GeO3Zn in R32 (at the lattice parameters of ZnSiO3) was studied in PBEsol, where its computed band gap Eg equals 2.27 eV.

S3W in P6/mmm (at p = 6 GPa) was studied in PBEsol, where its cell volume per atom equals 25.4 Å³/atom.

stannite-type Cu2FeSe4Sn was studied in PBEsol, where its cell volume per atom equals 22.3 Å³/atom.

O6PbSnSr2 in I4/m was studied in AM05, where its computed Eg^dir equals 0.873 eV.